Computed values

gaseous V(O)H, name: hydridooxovanadium / B2GP-PLYP-D3(BJ)//ωB97X-D3(BJ) (remark: the singlet is spin-contaminated, so the true gap is probably about twice this) / E_el(S = 0) − E_el(S = 1) 0.32 eV
gaseous ZrI4, name: zirconium tetraiodide / r2SCAN-D4//ωB97X-D3(BJ) (remark: not checked against measurements; probably a little low, as the bonds to iodine come out too short) / vertical electron affinity EA_v 1.55 eV / anion vertical detachment energy 2.01 eV
*HCO → *CH + *O on t-MoSi₂(112) (tetragonal phase, Si-terminated) / r2SCAN+rVV10//rev-vdW-DF2 (remark: not checked against measurements; the surface itself rearranges) / reaction energy relative to isolated adsorbed species, without coadsorbate interactions -1.48 eV
wurtzite AlN (P63mc), B on Al's site, neutral, 1e20 defects/cm³ / PBEsol (partly with r2SCAN force constants) + T-matrix and Boltzmann transport (remark: the same calculation in r2SCAN missed its lab check) / mean phonon relaxation rate due to defect scattering at 2 THz 0.093 ns⁻¹ / mean phonon relaxation rate due to defect scattering at 3 THz 0.55 ns⁻¹ / mean phonon relaxation rate due to defect scattering at 4 THz 2.0 ns⁻¹ / mean phonon relaxation rate due to defect scattering at 6 THz 13 ns⁻¹ / mean phonon relaxation rate due to defect scattering at 8 THz 61 ns⁻¹ / mean phonon relaxation rate due to defect scattering at 12 THz 120 ns⁻¹
amorphous In-Ga-Zn oxide (In:Ga:Zn = 4:2:3), O atom (neighbours Zn at 1.89 Å (which has 3 O), Zn at 1.99 Å (4 O), Zn at 2.09 Å (4 O), In at 2.17 Å (5 O); 2.84 Å from the defect) at an O vacancy holding one H (charge +1; as H on metal; the missing O was bonded to 1 In, 1 Ga and 1 Zn; nearest metals Ga at 1.8 Å, In at 2.1 Å, Zn at 2.4 Å, In at 3.2 Å and Zn at 3.3 Å) / HSE06 on r2SCAN geometries (remark: such values missed their lab check; a learned potential made the glass) / oxygen-17 quadrupolar coupling C_Q -1.75 MHz / EFG tensor asymmetry 0.75
Si0.5Ge0.5(100)-(2×1), with one H on each dimer atom, band of the bend of GeH bonded to Ge and two Si (2 modes per cell) at the reacting site after the step Si-H* + MoO2Cl2 → Si-MoO2Cl* + HCl, 1.2 nm² cell / r2SCAN+rVV10 (remark: not checked against measurements; this method's intensities are noisy on Si and Ge, and weak ones by twofold or more; one random arrangement of the alloy; the product may have lower forms) / absolute IR intensity A per cell (E-field perpendicular to the surface) 0.5 km/mol
heavily boron-doped β-Ga₂O₃ (C2/m) with dopants occupying 8.33% of the gallium sites (3.2×10²¹ atoms/cm³), neutral dopants periodically arranged on sites with 4-fold oxygen coordination, undoped lattice constants from r2SCAN, SOC omitted / r²SCAN (remark: not checked against measurements) / conduction band velocity renormalization v/v_undoped at the nominal Fermi level for one electron per dopant (corrected for Brillouin-zone folding) 0.97 / retained spectral weight (unfolded conduction band, at the level for 1 electron/dopant) 88 % / B character of the conduction band at the Fermi level corresponding to one electron per dopant 1.0 % / wavefunction weight of the undoped conduction band on the replaced atom, at the nominal Fermi level for one electron per impurity atom 3.6 %
the gas-phase dissociative electron attachment e⁻ + Co(O2CH)2 → Co(O2CH)⁻ (rearranged) + O2CH / PBE0-D3(BJ)//ωB97X-D3(BJ) (remark: not checked against measurements) / E_th (thermochemical, 0 K) 3.42 eV
isolated Ni⁰–Ba⁰ atom pair, pair energy minus the sum of the isolated-atom energies, lowest state found / scalar-relativistic MP2 (remark: not checked against measurements) / interaction energy ΔE_int at 1 Å 148.7 eV / interaction energy ΔE_int at 1.1 Å 89.80 eV / interaction energy ΔE_int at 1.2 Å 54.55 eV / interaction energy ΔE_int at 1.3 Å 32.71 eV / interaction energy ΔE_int at 1.4 Å 18.81 eV
tetragonal SrTiO3 (I4/mcm), vacancy of Ti, charge -1, spin 1/2, about C1 symmetry, nucleus: Sr with 12 O at 2.49 to 2.90 Å, 2.49 Å from the atom with the most spin / HSE (remark: this charge is never the stable one; the state is in doubt; some of the distortion may be the host's own) / electric quadrupole coupling constant of strontium-87 22.9 MHz / asymmetry parameter of the electric-field-gradient (EFG) tensor 0.68 / N↑ − N↓ in the atom's Voronoi cell -0.001 electrons / atomic d spin population ρ_d (PAW sphere) -0.001 electrons
NH₂ adsorbate on a hydroxylated Y₂O₃(111) surface (bixbyite structure) with a bridging OH coverage of 3.1 per nm², 0.52 intact molecules per nm² / r2SCAN+rVV10 / energy cost of deforming the surface to its adsorbed geometry 0.13 eV / adsorbate preparation energy 0.01 eV / interaction energy of the deformed adsorbate and surface -0.98 eV / adsorption energy contribution from nonlocal vdW correlation -0.13 eV / adsorption ΔZPE 0.12 eV / highest adsorbate harmonic frequency 3499 cm⁻¹
amorphous Al₂O₃ bearing 7.2 fluorine atoms per square nanometer, N atom (bonded to 2 C and Si, and to Al of the surface) of intact adsorbed SiH3(NiPr2), adsorption density 0.90 nm⁻² / HSE06 ΔSCF on r2SCAN+rVV10 geometries (remark: not checked against measurements; one small patch, and a learned potential made the glass; the surface is metastable, as it has a lower form; a bond of the surface opens) / N 1s core-level shift with respect to gaseous SiH₃(NiPr₂) (its N bound to 2 C and Si) 2.40 eV
amorphous InGaZnO₄ bearing 6.9 OH groups per square nanometer, C atom (in CO2; bonded to 2 O, and to O of the surface) of reacted CO2 (turned into CHO3 (with OH from the slab, on In and Zn)), adsorption density 0.86 nm⁻² / r2SCAN+rVV10 (remark: one small patch, and a learned potential made the glass; the surface is metastable, as it has a lower form; other products may be lower) / shortest C–O bond 1.27 angstrom / maximum bond distance r_max(C–O) 1.28 angstrom / adsorbate–surface C–O bond length 1.31 angstrom / vertical distance above the highest heavy atom of the adsorbate-free surface 0.3 angstrom
amorphous In-Ga-Zn-O (In:Ga:Zn = 5:1:6), O atom (neighbours Zn at 2.01 Å (which has 4 O), Zn at 2.04 Å (4 O), Zn at 2.06 Å (4 O), In at 2.08 Å (4 O); 2.42 Å from the defect) at an O vacancy holding one H (charge +1; as H on metal; the missing O was bonded to 2 In and 2 Zn; nearest metals Zn at 2.0 Å, In at 2.3 Å, Zn at 2.4 Å, In at 2.5 Å and Zn at 2.9 Å) / HSE06 on r2SCAN geometries (remark: such values missed their lab check; a learned potential made the glass; the sign means little, as η is near 1) / oxygen-17 quadrupolar coupling C_Q -2.94 MHz / EFG tensor asymmetry 0.89
S at the Σ11 (332)[1-10] symmetric tilt grain boundary in fcc Cu, interstitial, 3.34 solute atoms per nm² / r²SCAN / minimum S-Cu distance 2.30 angstrom / min. S-S interatomic distance, d_min 2.53 angstrom / q_Bader(S solute) -0.64 e / increase in normal expansion over the pure, solute-free grain boundary 0.38 angstrom
3C-silicon carbide (F4̄3m), zinc replacing silicon (Zn(Si)), net charge -2 per defect, number density 1 x 10^20/cm^3, scattering by free charge carriers excluded / HSE06 (partly with r2SCAN force constants) + T-matrix and Boltzmann transport (remark: the same calculation in r2SCAN missed its lab check on dopants that give free carriers; the defect's scattering is probably a little low) / average rate of phonon scattering by defects at 2 THz from bond-stiffness changes alone 0.039 ns⁻¹ / average rate of phonon scattering by defects at 3 THz from bond-stiffness changes alone 0.20 ns⁻¹ / average rate of phonon scattering by defects at 4 THz from bond-stiffness changes alone 0.75 ns⁻¹ / average rate of phonon scattering by defects at 6 THz from bond-stiffness changes alone 11 ns⁻¹ / average rate of phonon scattering by defects at 8 THz from bond-stiffness changes alone 110 ns⁻¹ / average rate of phonon scattering by defects at 12 THz from bond-stiffness changes alone 73 ns⁻¹